DFT results

HISS run on Y2Cu2O5 (C2/m) finished: theoretical E_gap = 0.00 eV